First-principles data

## vacuum-separated HfO2 (010) slab containing 6 cation planes and constructed from the nonpolar orthorhombic structure (space group Pbcn), orientation given for a 4.9 × 5.7 × 5.2 Å bulk cell, each surface carrying 1 adsorbed H2O per 25 Å²
one-shot HSE06 on r2SCAN+rVV10 orbitals and geometries results
remark: the same calculation in r2SCAN+rVV10 missed its lab check; it may have no barrier to the lower form; only metastable
surface energy (mean of both faces, relative to the crystal and free H2O at 0 K): 0.65 J/m2
energy change from the bare film (per H2O taken up, negative if favorable): -1.226 eV

## initially bare rutile GeO2(110), after replacing 2.8 O per nm² by S, reaction O(surface) + H2S(g) → S(surface) + H2O(g), periodic surface cell, 1.07 nm² in area
rev-vdW-DF2//r2SCAN+rVV10 results
remark: not checked against measurements; sensitive to the slab's thickness
mean reaction energy (from zero up to this coverage): 0.09 eV
mean reaction energy (from 1.9 per nm² up to this coverage): 0.24 eV

## the reaction SiFCH3* → SiCH3* + F* on Pt(111)
harmonic transition-state theory on optB88-vdW//rev-vdW-DF2 results
remark: the same calculation in rev-vdW-DF2 missed its lab check on barriers
log10 of the forward rate constant in s⁻¹ (200 °C): -3.7
log10 of the forward rate constant in s⁻¹ (300 °C): -0.7
log10 of the forward rate constant in s⁻¹ (400 °C): 1.5
log10 of the backward rate constant in s⁻¹ (300 °C, per site at unit coverages): 13.1

## As monovacancy near the interface of HfO2-capped, In-terminated InAs(001), d = 1.9 Å from interface 1 on the InAs side, upper InAs (001) face with cation termination contacting HfO2, 4×In coordination
HSE06 results
remark: one site in one model; one charge is only metastable; this method missed its lab check
transition level above valence band of InAs (+3/+2): 0.33 eV
transition level below conduction band of InAs (+3/+2): -0.08 eV
transition level above valence band of amorphous HfO2 (+3/+2): 2.81 eV
transition level below conduction band of amorphous HfO2 (+3/+2): 2.75 eV

## the reaction Co(acac)3* → Co(acac)2* + acac* on Si-terminated CoSi2(111) precovered with 4.0 Si per nm², 1.49 nm² cell, acac: acetylacetonate
harmonic transition-state theory on r2SCAN+rVV10//rev-vdW-DF2 results
remark: the same calculation in rev-vdW-DF2 missed its lab check on clean surfaces' barriers; DFT didn't follow the whole path
log10 of the forward rate constant in s⁻¹ (200 °C): 8.5
log10 of the forward rate constant in s⁻¹ (300 °C): 9.1
log10 of the forward rate constant in s⁻¹ (400 °C): 9.6
log10 of the reaction probability per collision from the gas (300 °C): 0.0

## hydrogen loss from adsorbed N2H4 (N2H4* → NH2NH* + H*) on the Ru(0001) slab carrying 1.9 preadsorbed C5H4Me groups per nm², slab area 1.59 × 10⁻¹⁴ cm² per cell
rev-vdW-DF2 results
N-H distance in the transition state (breaking bond): 1.50 Å
magnitude of the transition state's imaginary frequency (rigid slab): 1233 cm-1
net Bader charge on the adsorbate in the transition state: -0.24 e
zero-point correction to the forward barrier: -0.26 eV

## layered hexagonal (held flat) AlN with Mg on 25% of the cation sites and Hf on 25% of the cation sites, with the dopants filling adjacent basal planes in turn, relaxed lattice, Al24Mg12Hf12N48 simulation cell
r2SCAN+rVV10 results
mean Bader charge of Mg: 1.71 e
mean Bader charge of Hf: 2.34 e
mean Bader charge of Al: 2.50 e
mean Bader charge of N: -2.26 e

## baddeleyite (zirconium dioxide), antimony substitutional on zirconium, total spin moment of 1 μB in the 0 charge state and 0 μB in the -1 charge state
r2SCAN results
remark: one charge is never the lowest (negative U); such values missed their lab check
emission width at 0 K (electron capture at charge 0): 0.54 eV

## N2O on Rh(111) at an initial Cp coverage of 1.9 nm⁻², slab area 1.57 × 10⁻¹⁴ cm² per cell
rev-vdW-DF2 results
shortest bond from adsorbate N to surface Rh: 1.99 Å
shortest bond from adsorbate O to surface Rh: 2.07 Å
N-N bond length within the adsorbate: 1.21 Å
N-O bond length within the adsorbate: 1.35 Å

## Zn4SeS3 in P-43m, no. 215, interstitial sodium atom, atomically ordered alloy
HSE06 results
distance from the Na atom to its nearest neighbour, Zn (charge +1): 2.62 Å

## clean (010) face of orthorhombic NiSi (Pnma, shortest axis b), surface Ni atom (bonded to 4 Si, and to N of the adsorbate; 0.4 Å above the adsorbate-free surface's top heavy atom) beside intact adsorbed HfCp(NMe2)3, surface coverage 0.44 nm⁻²
r2SCAN on r2SCAN+rVV10 geometries results
remark: the thin slab distorts; the surface is metastable, as it has a lower form
Bader charge of Ni (ground state): -0.26 e
Bader charge of Ni (with the core hole, counting its charge): 0.06 e

## α-cristobalite SiO2(101) with an F coverage of 4.9 nm⁻², ligand transfer F* + Htfac → tfac* + HF (tfac = trifluoroacetylacetonate), which hands tfac to a top Si atom (originally bonded to 3 O and 1 F), periodic surface cell, 1.63 nm² in area
HSE06-D3(BJ)//r2SCAN+rVV10 results
remark: not checked against measurements; the product has a lower form
reaction energy (from the separated reactants to the separated products): 0.91 eV
desorption energy of the gaseous product: 0.14 eV